DFT results

At the HSE level, SiTe2O8 (space group P2) shows a lattice thermal conductivity along the a axis at 300 K from the Boltzmann transport equation with HSE06 of 4.92 W/(m K), a κ_lat along the b axis at 300 K from the phonon Boltzmann equation in HSE06 of 16.65 W/(m K), a c-axis lattice thermal conductivity at 300 K from the Boltzmann transport equation with HSE06 of 16.41 W/(m K), a thermal-conductivity-weighted median phonon mean free path at 300 K from HSE06 BTE calculations of 40.7 nm, an average isotopically pure lattice thermal conductivity at 300 K (BTE, HSE06) of 12.77 W/(m K) and a relative weight of the four-phonon channel in the scattering of phonons that carry heat, from HSE06-based Boltzmann transport at 300 K of 17.3 %.

According to HSE, strontium lanthanum oxide (SrLa2O4) (space group Fd-3m, no. 227) has a lattice thermal conductivity along the a axis at 300 K from the Boltzmann transport equation with HSE06 of 7.82 W/(m K), a κ_lat along the b axis at 300 K from the phonon Boltzmann equation in HSE06 of 7.82 W/(m K), a c-axis lattice thermal conductivity at 300 K from the Boltzmann transport equation with HSE06 of 7.82 W/(m K), a thermal-conductivity-weighted median phonon mean free path at 300 K from HSE06 BTE calculations of 95.8 nm, an average isotopically pure lattice thermal conductivity at 300 K (BTE, HSE06) of 7.83 W/(m K) and a relative weight of the four-phonon channel in the scattering of phonons that carry heat, from HSE06-based Boltzmann transport at 300 K of 4.8 %.

At the HSE level, Rb3Ca2VMo2O12 (space group C2, no. 5) shows a lattice thermal conductivity along the a axis at 300 K from the Boltzmann transport equation with HSE06 of 0.83 W/(m K), a κ_lat along the b axis at 300 K from the phonon Boltzmann equation in HSE06 of 0.75 W/(m K), a c-axis lattice thermal conductivity at 300 K from the Boltzmann transport equation with HSE06 of 0.89 W/(m K), a thermal-conductivity-weighted median phonon mean free path at 300 K from HSE06 BTE calculations of 11.3 nm, an average isotopically pure lattice thermal conductivity at 300 K (BTE, HSE06) of 0.84 W/(m K) and a relative weight of the four-phonon channel in the scattering of phonons that carry heat, from HSE06-based Boltzmann transport at 300 K of 18.5 %.

At the HSE level, radium lead fluoride (RaPbF6) (space group P2_1/c, no. 14) shows a lattice thermal conductivity along the a axis at 300 K from the Boltzmann transport equation with HSE06 of 0.77 W/(m K), a κ_lat along the b axis at 300 K from the phonon Boltzmann equation in HSE06 of 0.55 W/(m K), a c-axis lattice thermal conductivity at 300 K from the Boltzmann transport equation with HSE06 of 0.83 W/(m K), a thermal-conductivity-weighted median phonon mean free path at 300 K from HSE06 BTE calculations of 5.8 nm, an average isotopically pure lattice thermal conductivity at 300 K (BTE, HSE06) of 0.69 W/(m K) and a relative weight of the four-phonon channel in the scattering of phonons that carry heat, from HSE06-based Boltzmann transport at 300 K of 15.2 %.

At the HSE level, ordered In0.125Ga0.875N (space group Cm, no. 8) shows a lattice thermal conductivity along the a axis at 300 K from the Boltzmann transport equation with HSE06 of 95.64 W/(m K), a κ_lat along the b axis at 300 K from the phonon Boltzmann equation in HSE06 of 103.72 W/(m K), a c-axis lattice thermal conductivity at 300 K from the Boltzmann transport equation with HSE06 of 96.86 W/(m K), a thermal-conductivity-weighted median phonon mean free path at 300 K from HSE06 BTE calculations of 535.9 nm, an average isotopically pure lattice thermal conductivity at 300 K (BTE, HSE06) of 113.64 W/(m K) and a relative weight of the four-phonon channel in the scattering of phonons that carry heat, from HSE06-based Boltzmann transport at 300 K of 4.2 %.

At the HSE level, Cs4BaSr3As4O12 (space group P3, no. 143) shows a lattice thermal conductivity along the a axis at 300 K from the Boltzmann transport equation with HSE06 of 0.99 W/(m K), a κ_lat along the b axis at 300 K from the phonon Boltzmann equation in HSE06 of 0.99 W/(m K), a c-axis lattice thermal conductivity at 300 K from the Boltzmann transport equation with HSE06 of 0.34 W/(m K), a thermal-conductivity-weighted median phonon mean free path at 300 K from HSE06 BTE calculations of 15.0 nm, an average isotopically pure lattice thermal conductivity at 300 K (BTE, HSE06) of 0.77 W/(m K) and a relative weight of the four-phonon channel in the scattering of phonons that carry heat, from HSE06-based Boltzmann transport at 300 K of 13.1 %.

At the HSE level, Fe3Al2Si3 (space group P-1) shows a lattice thermal conductivity along the a axis at 300 K from the Boltzmann transport equation with HSE06 of 13.33 W/(m K), a κ_lat along the b axis at 300 K from the phonon Boltzmann equation in HSE06 of 14.31 W/(m K), a c-axis lattice thermal conductivity at 300 K from the Boltzmann transport equation with HSE06 of 13.39 W/(m K), a thermal-conductivity-weighted median phonon mean free path at 300 K from HSE06 BTE calculations of 56.6 nm, an average isotopically pure lattice thermal conductivity at 300 K (BTE, HSE06) of 13.99 W/(m K) and a relative weight of the four-phonon channel in the scattering of phonons that carry heat, from HSE06-based Boltzmann transport at 300 K of 3.0 %.

At the HSE level, barium magnesium platinum oxide (BaMgPt2O6) (space group C222_1, no. 20) shows a lattice thermal conductivity along the a axis at 300 K from the Boltzmann transport equation with HSE06 of 16.81 W/(m K), a κ_lat along the b axis at 300 K from the phonon Boltzmann equation in HSE06 of 18.37 W/(m K), a c-axis lattice thermal conductivity at 300 K from the Boltzmann transport equation with HSE06 of 3.87 W/(m K), a thermal-conductivity-weighted median phonon mean free path at 300 K from HSE06 BTE calculations of 37.9 nm, an average isotopically pure lattice thermal conductivity at 300 K (BTE, HSE06) of 13.23 W/(m K) and a relative weight of the four-phonon channel in the scattering of phonons that carry heat, from HSE06-based Boltzmann transport at 300 K of 6.2 %.

At the HSE level, monoclinic Sr2CaWO6 shows a lattice thermal conductivity along the a axis at 300 K from the Boltzmann transport equation with HSE06 of 2.59 W/(m K), a κ_lat along the b axis at 300 K from the phonon Boltzmann equation in HSE06 of 2.41 W/(m K), a c-axis lattice thermal conductivity at 300 K from the Boltzmann transport equation with HSE06 of 2.66 W/(m K), a thermal-conductivity-weighted median phonon mean free path at 300 K from HSE06 BTE calculations of 26.2 nm, an average isotopically pure lattice thermal conductivity at 300 K (BTE, HSE06) of 2.60 W/(m K) and a relative weight of the four-phonon channel in the scattering of phonons that carry heat, from HSE06-based Boltzmann transport at 300 K of 11.0 %.

Measurements on Al2O3 (corundum, R-3c) find a thermal conductivity of 0.3 W/(cm K) (in the basal plane, 298 K). Measurements on Al2O3 (sapphire, R-3c) find a thermal conductivity of 35.1 W/(m K) (single crystal, along c, 300 K). According to HSE, aluminium oxide (space group Pna2_1, no. 33) has a lattice thermal conductivity along the a axis at 300 K from the Boltzmann transport equation with HSE06 of 10.21 W/(m K), a κ_lat along the b axis at 300 K from the phonon Boltzmann equation in HSE06 of 7.81 W/(m K), a c-axis lattice thermal conductivity at 300 K from the Boltzmann transport equation with HSE06 of 7.02 W/(m K), a thermal-conductivity-weighted median phonon mean free path at 300 K from HSE06 BTE calculations of 27.7 nm, an average isotopically pure lattice thermal conductivity at 300 K (BTE, HSE06) of 8.41 W/(m K) and a relative weight of the four-phonon channel in the scattering of phonons that carry heat, from HSE06-based Boltzmann transport at 300 K of 13.2 %.

At the HSE level, Y5ScN6 (space group C2/m) shows a lattice thermal conductivity along the a axis at 300 K from the Boltzmann transport equation with HSE06 of 8.32 W/(m K), a κ_lat along the b axis at 300 K from the phonon Boltzmann equation in HSE06 of 8.12 W/(m K), a c-axis lattice thermal conductivity at 300 K from the Boltzmann transport equation with HSE06 of 8.10 W/(m K), a thermal-conductivity-weighted median phonon mean free path at 300 K from HSE06 BTE calculations of 38.5 nm, an average isotopically pure lattice thermal conductivity at 300 K (BTE, HSE06) of 8.16 W/(m K) and a relative weight of the four-phonon channel in the scattering of phonons that carry heat, from HSE06-based Boltzmann transport at 300 K of 15.2 %.

According to HSE, Ra2SiO4 (space group C2/m, no. 12) has a lattice thermal conductivity along the a axis at 300 K from the Boltzmann transport equation with HSE06 of 1.12 W/(m K), a κ_lat along the b axis at 300 K from the phonon Boltzmann equation in HSE06 of 1.57 W/(m K), a c-axis lattice thermal conductivity at 300 K from the Boltzmann transport equation with HSE06 of 1.33 W/(m K), a thermal-conductivity-weighted median phonon mean free path at 300 K from HSE06 BTE calculations of 5.7 nm, an average isotopically pure lattice thermal conductivity at 300 K (BTE, HSE06) of 1.32 W/(m K) and a relative weight of the four-phonon channel in the scattering of phonons that carry heat, from HSE06-based Boltzmann transport at 300 K of 16.3 %.